Relaxed structures from a DFT study of these cases:
- Mg on Ga's site with added H near the interface of Si3N4 on the polar faces of GaN
- Mg on Ga's site near the interface of Si3N4 on the polar faces of GaN

They can include metastable forms and reference structures, such as a clean host or a free molecule. Learned potentials proposed many of the starting structures, and made any amorphous part.

A periodic cell (Ga74H22MgN146Si50), relaxed in r2SCAN:
293
Lattice="11.4786 0 0 -0.4415 11.4701 0 -0.2932 -0.2245 23.9293" pbc="T T T"
H 7.212 10.319 0.009
N 10.152 1.232 0.435
N 0.024 6.627 0.545
N 9.172 4.397 0.669
N 1.681 0.439 0.813
N 6.984 1.964 0.785
N 3.836 2.709 0.828
N 0.756 3.557 0.821
N 6.127 4.976 0.75
N 2.158 8.852 0.828
N 10.524 9.64 0.754
N 4.296 11.094 0.773
N 3.047 5.776 0.913
N 8.286 7.352 0.904
N 5.257 8.08 0.862
N 7.404 10.408 0.995
Ga 8.727 2.495 1.246
Ga 10.11 7.849 1.325
Ga 9.218 10.974 1.305
Ga 6.522 0.276 1.448
Ga 3.364 0.898 1.447
Ga 0.393 1.673 1.352
Ga 5.687 3.17 1.403
Ga 2.571 4.062 1.445
Ga 10.936 4.857 1.392
Ga 7.841 5.557 1.448
Ga 4.765 6.265 1.387
Ga 1.768 7.031 1.369
Ga 0.824 10.192 1.351
Ga 6.989 8.619 1.54
Ga 3.918 9.34 1.467
N 0.346 1.736 3.328
N 8.784 2.499 3.261
N 10.95 4.799 3.301
N 10.073 7.862 3.281
N 0.799 10.14 3.32
N 9.206 10.943 3.276
N 6.525 0.199 3.397
N 3.466 0.939 3.397
N 5.646 3.258 3.362
N 2.562 3.97 3.385
N 7.872 5.542 3.361
N 4.842 6.32 3.356
N 1.686 7.088 3.401
N 6.983 8.623 3.438
N 3.915 9.37 3.386
Ga 3.075 5.756 3.882
Ga -0.139 6.573 3.94
Ga 2.125 8.926 3.95
Ga 1.671 0.454 3.989
Ga 10.08 1.233 3.99
Ga 7.006 1.995 3.961
Ga 3.901 2.718 4.027
Ga 0.792 3.5 3.992
Ga 9.195 4.258 3.977
Ga 6.112 5.023 4.019
Ga 8.316 7.336 4.023
Ga 10.52 9.663 3.98
Ga 7.451 10.427 4.002
Ga 5.227 8.087 4.053
Ga 4.343 11.16 4.054
N 6.999 1.984 5.93
N 0.813 3.49 5.947
N 9.206 4.274 5.927
N 3.064 5.764 5.889
N -0.078 6.502 5.87
N 8.249 7.323 5.923
N 2.121 8.881 5.934
N 10.542 9.727 5.897
N 1.698 0.455 5.96
N 10.082 1.241 5.951
N 3.899 2.736 5.977
N 6.101 5.017 5.958
Ga 1.684 7.034 5.953
N 5.196 8.101 5.986
N 7.447 10.414 5.953
N 4.335 11.151 5.999
Ga 6.56 0.203 6.596
Ga 3.444 0.962 6.625
Ga 0.374 1.718 6.619
Ga 8.756 2.499 6.585
Ga 5.668 3.239 6.594
Ga 2.571 4.009 6.596
Ga 10.98 4.771 6.577
Ga 7.874 5.566 6.554
Ga 4.797 6.302 6.595
Mg 10.085 7.884 6.59
Ga 6.997 8.614 6.569
Ga 3.882 9.367 6.619
Ga 0.777 10.152 6.62
Ga 9.222 10.912 6.598
H 1.967 7.33 7.807
N 8.761 2.508 8.539
N 5.668 3.243 8.546
N 11.002 4.806 8.535
N 7.884 5.575 8.5
N 4.79 6.294 8.546
N 6.988 8.633 8.521
N 6.551 0.202 8.56
N 3.447 0.973 8.582
N 0.39 1.739 8.596
N 2.582 4.03 8.558
N 10.114 7.928 8.63
N 3.882 9.364 8.561
N 0.822 10.162 8.605
N 9.217 10.92 8.57
N 1.752 7.124 8.773
Ga 9.209 4.312 9.125
Ga 8.347 7.371 9.125
Ga 10.085 1.233 9.195
Ga 6.998 1.986 9.188
Ga 3.903 2.752 9.22
Ga 0.832 3.526 9.243
Ga 6.144 5.024 9.157
Ga -0.099 6.619 9.16
Ga 5.236 8.092 9.152
Ga 7.45 10.4 9.184
Ga 4.329 11.154 9.179
Ga 1.703 0.46 9.29
Ga 3.064 5.766 9.259
Ga 2.149 8.96 9.335
Ga 10.542 9.68 9.298
N 10.067 1.251 11.137
N 9.208 4.348 11.053
N 6.148 4.99 11.111
N -0.042 6.634 11.082
N 8.341 7.381 11.051
N 5.244 8.055 11.091
N 4.285 11.102 11.116
N 6.999 1.968 11.158
N 3.901 2.763 11.175
N 0.835 3.533 11.242
N 3.022 5.799 11.184
N 7.436 10.399 11.158
N 1.724 0.438 11.279
N 2.158 8.86 11.254
N 10.563 9.758 11.348
Ga 6.487 0.162 11.715
Ga 8.78 2.573 11.699
Ga 10.968 4.871 11.666
Ga 7.879 5.629 11.721
Ga 4.815 6.258 11.726
Ga 10.096 7.904 11.732
Ga 7.004 8.593 11.712
Ga 5.674 3.224 11.777
Ga 1.685 7.055 11.841
Ga 3.953 9.301 11.794
Ga 3.498 0.971 11.866
Ga 0.352 1.719 11.857
Ga 2.608 4.048 11.942
Ga 9.132 11.007 11.873
Ga 0.922 10.124 12.056
H 0.206 1.529 13.395
N 6.105 -0.015 13.546
H 3.788 1.128 13.451
N 8.946 2.951 13.555
N 10.796 5.197 13.598
N 8.084 5.776 13.64
N 5.021 6.1 13.617
N 10.003 7.818 13.635
N 6.987 8.284 13.604
N 2.955 4.271 13.811
N 1.409 7.123 13.759
N 4.068 8.682 13.77
N 9.027 -0.008 13.939
N 5.582 3.133 13.867
H -0.013 4.532 14.018
N 1.575 9.814 13.985
H 6.554 3.378 14.09
Si 9.151 4.572 14.089
Si 8.407 7.419 14.153
Si 5.504 7.607 14.21
H 4.272 9.613 14.165
Si -0.215 6.835 14.273
Si 4.562 4.644 14.364
H 0.449 2.653 14.459
Si 2.387 8.333 14.5
H 9.325 10.963 14.485
Si 5.591 1.319 14.569
Si 6.96 11.167 14.62
Si 8.832 1.711 14.713
N 0.553 3.392 15.161
N 7.251 1.367 15.278
Si 2.177 3.897 15.276
Si 0.896 10.593 15.273
N 1.517 0.802 15.512
N 10.67 10.636 15.69
N 9.202 4.322 15.756
N 4.654 0.444 15.904
N 10.093 1.83 15.914
N 3.37 2.728 15.853
N 5.699 7.639 15.92
N 8.474 7.856 15.862
N 6.59 10.165 15.93
N -0.383 6.784 16.023
N 4.714 4.823 16.094
Si 10.612 3.453 16.178
N 2.806 8.035 16.186
Si -0.107 0.799 16.288
Si 3.021 1.166 16.282
H 9.046 5.113 16.367
N 1.956 5.247 16.404
Si 7.043 8.581 16.447
Si 9.809 7.58 16.904
Si 4.38 7.92 16.913
N 1.292 10.027 16.914
Si 5.273 10.855 16.921
Si 4.541 3.33 16.984
H 6.422 2.047 17.059
Si 3.452 5.384 17.207
Si 0.503 5.745 17.158
Si -0.363 10.193 17.312
N 4.253 9.569 17.541
N 11.075 4.202 17.618
Si 2.514 9.161 17.613
N 5.698 2.347 17.719
H 6.813 6.039 17.838
N 2.594 1.34 17.93
N -0.145 0.313 18.012
N 10.307 8.908 17.95
N 9.4 6.428 18.093
N 4.068 6.687 18.108
N 6.861 0.111 18.174
N 3.499 3.991 18.201
N 7.092 8.758 18.158
H 2.051 0.598 18.344
N 0.609 6.737 18.596
H 8.743 2.13 18.65
Si 7.928 5.983 18.795
Si 2.669 2.721 18.934
Si 7.376 10.351 18.884
Si 5.919 1.262 19.149
N 9.64 2.196 19.126
Si 10.062 3.877 19.054
N 8.355 4.416 19.332
N 2.111 8.839 19.345
Si 10.361 0.677 19.424
Si 10.568 6.502 19.376
N 8.981 10.662 19.511
Si 6.505 8.116 19.723
Si 10.113 9.287 19.653
Si 4.28 6.267 19.829
N 4.978 -0.075 19.949
Si 1.609 7.258 19.948
N 1.293 3.018 19.959
N 3.806 2.293 20.122
N 10.927 4.968 20.08
N 5.43 4.892 20.165
N 7.501 6.851 20.25
N 2.568 5.849 20.278
N 9.904 7.76 20.324
N 4.898 7.913 20.278
N 6.64 9.746 20.319
N 6.398 2.463 20.366
Si 7.114 4.026 20.43
N 2.143 0.308 20.506
Si 1.125 4.644 20.611
N -0.026 9.878 20.609
Si 1.719 10.054 20.59
Si 3.776 0.732 20.79
Si 4.894 3.358 20.75
Si 4.783 9.728 20.804
Si 1.13 1.587 21.049
N 10.989 0.926 21.137
H -0.385 10.695 21.12
Si 8.696 7.364 21.471
H 0.169 8.226 21.528
N 0.709 7.361 21.57
N 3.139 9.867 21.68
Si 7.262 10.088 21.916
N 8.362 0.281 22.141
N 7.363 4.293 22.165
N 0.777 4.823 22.323
N 8.208 8.74 22.318
N 4.513 3.633 22.407
N 9.548 6.018 22.363
N 5.531 10.141 22.405
H 7.561 0.819 22.496
N 4.081 0.933 22.466
Si 9.801 1.253 22.496
N 1.677 2.295 22.528
N 10.12 3.028 22.509
H 5.498 6.114 22.554
Si -0.162 6.231 22.649
Si 8.967 4.387 22.827
Si 5.788 4.715 22.931
Si 3.428 2.398 23.036
Si 0.378 3.341 23.03
Si 4.052 10.824 22.955
H 1.921 8.605 23.735
H 10.146 9.401 23.663
H 7.931 7.278 23.823
H 5.006 7.916 23.772

A periodic cell (Ga74H22MgN146Si50), relaxed in r2SCAN:
293
Lattice="11.4786 0 0 -0.4415 11.4701 0 -0.2932 -0.2245 23.9293" pbc="T T T"
H 7.182 10.306 0.01
N 10.16 1.242 0.428
N 0.037 6.631 0.538
N 9.185 4.409 0.678
N 1.69 0.443 0.82
N 6.992 1.971 0.792
N 3.841 2.718 0.836
N 0.765 3.568 0.829
N 6.135 4.985 0.76
N 3.065 5.776 0.85
N 2.176 8.857 0.805
N 10.537 9.639 0.767
N 4.302 11.096 0.78
N 8.306 7.361 0.92
N 5.267 8.082 0.886
N 7.403 10.409 0.99
Ga 8.735 2.51 1.244
Ga 0.403 1.682 1.347
Ga 10.138 7.837 1.339
Ga 0.854 10.187 1.339
Ga 9.216 10.985 1.269
Ga 6.525 0.283 1.447
Ga 3.373 0.907 1.449
Ga 5.692 3.178 1.405
Ga 10.952 4.874 1.411
Ga 4.756 6.265 1.409
Ga 1.793 7.03 1.351
Ga 2.586 4.091 1.459
Ga 7.848 5.566 1.454
Ga 3.92 9.34 1.486
Ga 7 8.62 1.551
N 0.356 1.741 3.326
N 8.79 2.519 3.262
N 10.969 4.828 3.324
N 1.706 7.09 3.329
N 10.116 7.855 3.306
N 0.837 10.13 3.322
N 9.205 10.965 3.251
N 6.527 0.207 3.399
N 3.469 0.951 3.402
N 5.652 3.266 3.365
N 2.572 4.006 3.401
N 7.878 5.556 3.37
N 4.822 6.322 3.378
N 3.909 9.366 3.406
N 7.003 8.626 3.452
Ga 10.542 9.688 3.841
Ga 1.679 0.451 3.976
Ga 10.085 1.255 3.973
Ga 7.01 2.006 3.958
Ga 3.9 2.737 4.024
Ga 0.806 3.51 3.991
Ga 9.214 4.281 3.978
Ga 6.107 5.035 4.018
Ga 3.033 5.809 3.98
Ga -0.031 6.591 4.014
Ga 8.347 7.34 4.022
Ga 2.122 8.854 4.006
Ga 7.452 10.439 3.994
Ga 5.234 8.088 4.056
Ga 4.339 11.159 4.05
H 9.628 9.115 5.779
N 10.439 9.746 5.835
N 10.082 1.279 5.941
N 7.003 1.991 5.929
N 0.831 3.47 5.946
N 9.22 4.296 5.93
N 3.06 5.788 5.943
N 0.04 6.476 5.918
N 8.311 7.362 5.939
N 1.655 0.41 5.955
N 3.897 2.723 5.975
N 6.119 5.023 5.959
N 5.215 8.104 5.99
N 2.107 8.857 5.96
N 7.451 10.429 5.954
N 4.328 11.153 5.994
Ga 6.541 0.214 6.596
Ga 3.428 0.951 6.618
Ga 0.38 1.721 6.626
Ga 8.747 2.534 6.587
Ga 5.666 3.242 6.592
Ga 2.586 4.016 6.597
Ga 11.013 4.755 6.582
Ga 7.88 5.578 6.556
Ga 4.802 6.299 6.6
Ga 1.735 7.043 6.59
Ga 7.002 8.623 6.58
Ga 3.881 9.365 6.611
Ga 0.812 10.114 6.64
Ga 9.158 11.036 6.639
Mg 10.161 7.651 6.727
N 8.755 2.507 8.54
N 5.663 3.239 8.543
N 10.998 4.79 8.544
N 7.884 5.576 8.501
N 4.795 6.29 8.548
N 1.723 7.081 8.539
N 6.994 8.633 8.527
N 3.882 9.356 8.55
N 6.541 0.198 8.558
N 3.435 0.962 8.572
N 0.386 1.725 8.598
N 2.578 4.017 8.557
N 0.8 10.139 8.589
N 9.21 10.926 8.577
N 10.12 7.911 8.687
Ga 9.208 4.313 9.132
Ga 8.339 7.365 9.149
Ga 5.233 8.085 9.143
Ga 10.083 1.243 9.211
Ga 6.99 1.983 9.189
Ga 3.895 2.747 9.215
Ga 0.835 3.515 9.245
Ga 6.135 5.02 9.158
Ga 3.021 5.797 9.202
Ga -0.044 6.598 9.182
Ga 2.129 8.848 9.228
Ga 7.436 10.4 9.194
Ga 4.312 11.139 9.176
Ga 1.699 0.439 9.285
Ga 10.532 9.676 9.314
N 10.06 1.247 11.146
N 9.198 4.343 11.058
N 6.142 4.981 11.111
N 3.01 5.798 11.148
N -0.046 6.619 11.096
N 8.33 7.373 11.065
N 5.242 8.049 11.08
N 4.275 11.092 11.111
N 6.992 1.961 11.157
N 3.894 2.752 11.17
N 0.83 3.521 11.244
N 2.14 8.83 11.185
N 7.429 10.397 11.162
N 1.715 0.422 11.264
N 10.551 9.752 11.345
Ga 6.473 0.156 11.716
Ga 8.77 2.569 11.704
Ga 10.962 4.857 11.672
Ga 7.867 5.62 11.73
Ga 4.801 6.251 11.707
Ga 10.091 7.893 11.731
Ga 6.993 8.59 11.715
Ga 5.665 3.216 11.774
Ga 1.684 7.044 11.834
Ga 3.928 9.282 11.754
Ga 3.486 0.961 11.864
Ga 0.352 1.707 11.858
Ga 2.605 4.049 11.926
Ga 9.124 11.003 11.884
Ga 0.925 10.101 12.022
H 3.75 1.113 13.443
H 0.213 1.513 13.395
N 6.102 -0.006 13.549
N 8.941 2.95 13.557
N 10.791 5.194 13.601
N 8.077 5.773 13.647
N 5.014 6.1 13.604
N 9.998 7.815 13.634
N 6.982 8.285 13.604
N 4.059 8.678 13.748
N 2.952 4.271 13.8
N 1.406 7.121 13.753
N 9.025 -0.01 13.938
N 5.579 3.13 13.866
H -0.019 4.53 14.023
N 1.57 9.81 13.964
H 6.552 3.378 14.084
Si 9.146 4.57 14.094
H 4.263 9.616 14.129
Si 8.402 7.418 14.153
Si 5.496 7.607 14.2
Si -0.218 6.833 14.27
Si 4.558 4.646 14.356
H 0.449 2.653 14.457
Si 2.386 8.332 14.489
H 9.323 10.961 14.487
Si 5.6 1.325 14.579
Si 6.958 11.167 14.619
Si 8.834 1.71 14.716
N 0.553 3.391 15.159
N 7.255 1.367 15.283
Si 2.177 3.9 15.269
Si 0.896 10.593 15.255
N 1.522 0.8 15.506
N 10.671 10.639 15.68
N 3.37 2.732 15.849
N 9.201 4.319 15.761
N 4.656 0.451 15.905
N 10.097 1.83 15.912
N 5.694 7.642 15.911
N 8.471 7.857 15.861
N 6.589 10.167 15.93
N -0.385 6.785 16.02
N 4.712 4.827 16.087
Si 10.615 3.453 16.18
N 2.806 8.037 16.177
Si -0.101 0.799 16.282
Si 3.022 1.17 16.28
H 9.046 5.111 16.372
N 1.956 5.25 16.399
Si 7.04 8.582 16.444
Si 9.807 7.581 16.901
Si 4.378 7.923 16.907
N 1.291 10.025 16.899
Si 5.273 10.859 16.921
Si 4.541 3.335 16.981
H 6.426 2.054 17.063
Si 3.451 5.388 17.203
Si 0.504 5.748 17.155
Si -0.361 10.193 17.301
N 4.251 9.573 17.535
N 11.078 4.204 17.617
Si 2.513 9.164 17.606
N 5.699 2.355 17.719
H 6.813 6.042 17.84
N 2.595 1.345 17.928
N 10.306 8.911 17.944
N -0.141 0.312 18.005
N 9.4 6.431 18.092
N 4.068 6.691 18.105
N 6.858 0.115 18.174
N 3.5 3.996 18.198
N 7.089 8.762 18.156
H 2.048 0.605 18.341
H 8.746 2.135 18.648
N 0.61 6.743 18.591
Si 7.929 5.987 18.797
Si 2.673 2.726 18.934
Si 7.376 10.355 18.882
N 9.644 2.2 19.12
Si 10.064 3.882 19.054
Si 5.919 1.269 19.151
N 8.357 4.421 19.337
N 2.111 8.846 19.34
Si 10.365 0.681 19.418
Si 10.57 6.507 19.374
N 8.982 10.667 19.506
Si 10.114 9.292 19.647
Si 6.505 8.121 19.722
Si 4.281 6.271 19.827
Si 1.609 7.264 19.944
N 4.981 -0.069 19.953
N 1.299 3.023 19.961
N 3.813 2.297 20.122
N 10.931 4.973 20.078
N 5.432 4.897 20.167
N 2.569 5.855 20.274
N 7.502 6.857 20.251
N 9.904 7.767 20.32
N 4.898 7.919 20.276
N 6.643 9.75 20.32
N 6.402 2.469 20.369
Si 7.118 4.032 20.436
N 2.146 0.315 20.509
Si 1.128 4.65 20.611
N -0.025 9.886 20.603
Si 1.721 10.06 20.586
Si 3.779 0.737 20.796
Si 4.898 3.364 20.755
Si 4.785 9.733 20.805
N 10.992 0.935 21.133
Si 1.133 1.596 21.052
H -0.384 10.701 21.116
Si 8.699 7.371 21.471
H 0.17 8.232 21.523
N 0.71 7.367 21.564
N 3.141 9.874 21.68
Si 7.267 10.095 21.917
N 8.366 0.288 22.14
N 7.366 4.3 22.172
N 0.779 4.83 22.32
N 8.213 8.748 22.321
N 4.52 3.636 22.413
N 9.55 6.027 22.362
N 5.534 10.147 22.406
H 7.564 0.827 22.491
N 4.081 0.939 22.472
Si 9.805 1.265 22.49
N 1.679 2.302 22.533
N 10.124 3.038 22.511
H 5.499 6.121 22.561
Si -0.159 6.237 22.646
Si 8.972 4.398 22.832
Si 5.789 4.723 22.94
Si 3.431 2.406 23.044
Si 0.385 3.353 23.038
Si 4.053 10.828 22.959
H 1.955 8.622 23.713
H 10.163 9.384 23.675
H 7.958 7.291 23.839
H 5.01 7.911 23.796

A periodic cell (Ga74H22MgN146Si50), relaxed in r2SCAN:
293
Lattice="11.4786 0 0 -0.4415 11.4701 0 -0.2932 -0.2245 23.9293" pbc="T T T"
H 7.224 10.268 0.026
N 10.162 1.232 0.438
N 0.038 6.629 0.545
N 9.184 4.404 0.686
N 1.691 0.438 0.82
N 6.997 1.961 0.791
N 3.842 2.714 0.835
N 0.767 3.564 0.831
N 6.142 4.98 0.766
N 3.068 5.772 0.848
N 2.179 8.857 0.809
N 10.543 9.634 0.78
N 4.306 11.092 0.779
N 8.317 7.357 0.946
N 5.278 8.079 0.901
N 7.415 10.394 1.01
Ga 8.74 2.497 1.248
Ga 1.799 7.029 1.348
Ga 9.23 10.973 1.302
Ga 6.532 0.271 1.444
Ga 3.375 0.902 1.448
Ga 0.406 1.676 1.352
Ga 5.695 3.167 1.401
Ga 10.954 4.869 1.412
Ga 4.758 6.26 1.406
Ga 10.151 7.841 1.362
Ga 0.854 10.186 1.363
Ga 2.587 4.086 1.459
Ga 7.853 5.56 1.467
Ga 3.922 9.339 1.486
Ga 7.008 8.61 1.58
N 0.358 1.738 3.328
N 8.794 2.508 3.265
N 10.969 4.821 3.325
N 1.716 7.091 3.326
N 10.134 7.855 3.335
N 0.837 10.131 3.331
N 9.214 10.949 3.276
N 6.535 0.195 3.398
N 3.481 0.95 3.395
N 5.657 3.258 3.36
N 2.572 4.002 3.401
N 7.883 5.56 3.397
N 4.822 6.316 3.376
N 3.917 9.365 3.405
N 7.019 8.602 3.492
Ga 1.69 0.454 3.979
Ga 10.092 1.241 3.988
Ga 7.014 1.996 3.957
Ga 3.902 2.734 4.021
Ga 0.806 3.504 3.996
Ga 9.219 4.265 3.98
Ga 6.099 5.025 4.01
Ga 3.032 5.804 3.976
Ga -0.013 6.577 4.008
Ga 8.391 7.34 4.004
Ga 2.123 8.862 4.01
Ga 10.55 9.691 3.964
Ga 7.464 10.434 4.006
Ga 5.224 8.08 4.054
Ga 4.345 11.158 4.052
N 1.711 0.487 5.949
N 7.002 1.99 5.93
N 0.81 3.489 5.949
N 9.211 4.274 5.932
N 3.05 5.785 5.939
N 0.033 6.489 5.912
N 10.564 9.799 5.876
N 10.081 1.246 5.951
N 3.896 2.738 5.971
N 6.074 5 5.95
N 8.172 7.297 5.979
N 5.177 8.096 5.986
N 2.108 8.873 5.962
N 7.446 10.421 5.959
N 4.339 11.158 5.997
Ga 6.552 0.217 6.601
Ga 3.451 0.973 6.624
Ga 0.376 1.727 6.62
Ga 8.76 2.491 6.589
Ga 5.65 3.222 6.596
Ga 2.57 4.015 6.595
Ga 10.993 4.782 6.587
Ga 7.814 5.44 6.573
Ga 4.781 6.291 6.607
Ga 1.746 7.053 6.582
Mg 10.438 7.988 6.592
Ga 6.898 8.681 6.592
Ga 3.859 9.378 6.613
Ga 0.82 10.203 6.606
Ga 9.22 10.927 6.606
H 8.739 7.392 6.819
N 8.75 2.499 8.541
N 5.658 3.235 8.547
N 10.986 4.787 8.544
N 7.868 5.563 8.5
N 1.709 7.086 8.531
N 6.981 8.629 8.524
N 6.538 0.195 8.562
N 3.439 0.967 8.579
N 0.382 1.725 8.596
N 2.57 4.017 8.556
N 4.782 6.287 8.551
N 10.09 7.907 8.586
N 3.88 9.357 8.552
N 0.807 10.151 8.586
N 9.204 10.915 8.57
Ga 9.202 4.301 9.133
Ga -0.074 6.604 9.143
Ga 8.332 7.36 9.147
Ga 10.08 1.228 9.198
Ga 6.986 1.979 9.194
Ga 3.887 2.75 9.222
Ga 0.825 3.513 9.242
Ga 6.117 5.015 9.17
Ga 3.001 5.798 9.202
Ga 5.218 8.082 9.151
Ga 2.119 8.858 9.22
Ga 7.439 10.402 9.192
Ga 4.309 11.141 9.18
Ga 1.698 0.441 9.287
Ga 10.53 9.673 9.287
N 10.056 1.244 11.138
N 9.19 4.342 11.056
N 6.132 4.982 11.116
N 2.998 5.8 11.147
N -0.063 6.629 11.066
N 8.327 7.373 11.054
N 5.235 8.047 11.083
N 4.27 11.092 11.115
N 6.986 1.96 11.16
N 3.888 2.756 11.176
N 0.821 3.525 11.242
N 2.135 8.832 11.18
N 7.423 10.393 11.159
N 1.711 0.427 11.27
N 10.547 9.746 11.328
Ga 6.47 0.154 11.718
Ga 8.767 2.564 11.702
Ga 10.955 4.865 11.658
Ga 7.861 5.619 11.728
Ga 4.788 6.251 11.711
Ga 10.086 7.896 11.73
Ga 6.987 8.589 11.713
Ga 5.659 3.214 11.781
Ga 1.668 7.049 11.82
Ga 3.92 9.282 11.755
Ga 3.483 0.963 11.867
Ga 0.344 1.71 11.856
Ga 2.596 4.051 11.928
Ga 9.122 11 11.873
Ga 0.919 10.103 12.014
H 3.764 1.117 13.448
H 0.198 1.518 13.393
N 6.098 -0.013 13.549
N 8.939 2.948 13.554
N 10.787 5.196 13.591
N 8.074 5.772 13.643
N 5.007 6.099 13.605
N 9.992 7.815 13.631
N 6.978 8.281 13.6
N 1.398 7.122 13.744
N 4.053 8.677 13.747
N 2.947 4.27 13.802
N 9.021 -0.012 13.936
N 5.575 3.129 13.867
H -0.021 4.531 14.009
N 1.564 9.81 13.962
H 6.547 3.377 14.088
Si 9.144 4.569 14.088
H 4.258 9.615 14.128
Si 8.397 7.417 14.153
Si 5.49 7.606 14.2
Si -0.223 6.833 14.267
Si 4.553 4.644 14.358
H 0.443 2.655 14.455
Si 2.379 8.33 14.485
H 9.32 10.961 14.483
Si 5.591 1.32 14.575
Si 6.955 11.166 14.62
Si 8.83 1.708 14.713
N 0.547 3.394 15.155
N 7.25 1.366 15.28
Si 2.171 3.899 15.27
Si 0.891 10.592 15.255
N 1.517 0.8 15.506
N 10.667 10.637 15.681
N 3.365 2.731 15.85
N 9.198 4.321 15.755
N 4.651 0.448 15.905
N 10.092 1.83 15.911
N 5.69 7.641 15.91
N 8.467 7.854 15.86
N 6.586 10.166 15.93
N -0.39 6.784 16.018
N 4.708 4.825 16.089
Si 10.61 3.453 16.177
N 2.801 8.035 16.174
Si -0.107 0.799 16.282
Si 3.017 1.168 16.281
H 9.04 5.111 16.366
N 1.951 5.248 16.4
Si 7.035 8.58 16.445
Si 9.803 7.58 16.901
Si 4.372 7.92 16.905
N 1.287 10.024 16.899
Si 5.268 10.856 16.921
Si 4.537 3.333 16.982
H 6.42 2.051 17.062
Si 3.446 5.386 17.204
Si 0.499 5.747 17.155
Si -0.365 10.192 17.302
N 4.246 9.57 17.535
N 11.072 4.203 17.616
Si 2.508 9.161 17.605
N 5.695 2.352 17.719
H 6.809 6.04 17.842
N 2.592 1.344 17.93
N 10.302 8.91 17.945
N -0.146 0.311 18.006
N 9.396 6.43 18.092
N 4.063 6.69 18.104
N 6.856 0.112 18.174
N 3.496 3.994 18.199
N 7.086 8.759 18.157
H 2.047 0.602 18.344
H 8.745 2.131 18.647
N 0.604 6.741 18.592
Si 7.926 5.985 18.799
Si 2.669 2.724 18.937
Si 7.373 10.352 18.884
N 9.641 2.198 19.123
Si 10.061 3.879 19.054
Si 5.917 1.267 19.151
N 8.354 4.419 19.337
N 2.107 8.843 19.34
Si 10.362 0.679 19.421
Si 10.565 6.506 19.376
N 8.979 10.665 19.508
Si 10.111 9.29 19.649
Si 6.503 8.118 19.724
Si 4.277 6.269 19.827
Si 1.605 7.261 19.945
N 4.978 -0.071 19.953
N 1.293 3.021 19.962
N 3.807 2.297 20.127
N 10.926 4.971 20.079
N 5.429 4.896 20.168
N 2.565 5.853 20.274
N 7.499 6.854 20.253
N 9.899 7.765 20.323
N 4.895 7.916 20.276
N 6.641 9.747 20.321
N 6.399 2.467 20.369
Si 7.116 4.03 20.437
N 2.143 0.313 20.509
Si 1.123 4.647 20.613
N -0.027 9.883 20.603
Si 1.718 10.058 20.587
Si 3.776 0.736 20.796
Si 4.895 3.362 20.756
Si 4.781 9.73 20.806
N 10.989 0.931 21.136
Si 1.131 1.593 21.053
H -0.387 10.697 21.118
Si 8.694 7.367 21.476
H 0.166 8.229 21.525
N 0.706 7.364 21.566
N 3.139 9.871 21.679
Si 7.262 10.091 21.921
N 8.364 0.282 22.147
N 7.366 4.296 22.174
N 0.774 4.827 22.322
N 8.204 8.741 22.328
N 4.522 3.633 22.416
N 9.547 6.024 22.368
N 5.531 10.142 22.407
H 7.564 0.821 22.502
N 4.079 0.935 22.473
Si 9.804 1.256 22.498
N 1.679 2.3 22.533
N 10.122 3.032 22.519
H 5.5 6.118 22.568
Si -0.162 6.235 22.651
Si 8.971 4.393 22.837
Si 5.792 4.719 22.944
Si 3.43 2.403 23.044
Si 0.383 3.349 23.04
Si 4.052 10.824 22.959
H 1.951 8.631 23.716
H 10.17 9.379 23.689
H 5.037 7.916 23.811
H 7.971 7.293 23.864
